First-principles data

compound; symmetry; functional; heat of formation [eV atom⁻¹]; lab value
ZnGeAsP; I212121, #24; DFT-HSE06; -0.25; -
BiLaS3; Pnma, #62; r2SCAN+rVV10; -1.47; -
HfZnN2; Pna21, #33; r2SCAN+rVV10; -1.16; -
Ba8La15CrO32; R-3m; DFT-HSE06; -3.18; -
SrPrCuSe3; Pnma; DFT-r2SCAN; -1.78; -
WTa31Li32O64; Cm, #8; DFT-r2SCAN; -2.56; -
β'-Mo9O26; -; r2SCANh; -2.05; Mo9O26 (phase not stated): formation enthalpy -6585.8 kJ/mol, or -1.9502 eV/atom (298 K)
IrNd3; Pnma, #62; DFT-r2SCAN; -0.51; -
Hf7RhO16; P1, #1; DFT-r2SCAN; -3.36; -
Bi2Ge3S6; R3m, #160; r2SCAN+rVV10; -0.24; -
Nb8Li3NaO22; P1, #1; r2SCANh; -2.81; -
MgFe2O4; P4122; r2SCAN+U; -2.11; MgFe2O4 (magnesioferrite, inverse spinel, Fd-3m): formation enthalpy -1427 kJ/mol (298 K)
GdIrCu; Imma; r2SCAN+rVV10; -0.56; -
cobalt metatitanate; R-3, #148; DFT-r2SCAN; -2.47; formation enthalpy -291.5 kcal/mol (298 K)
Al3Hf5C; P63/mcm, #193; DFT-r2SCAN; -0.52; -
Ni8La15O32; Cm, #8; DFT-r2SCAN; -2.89; -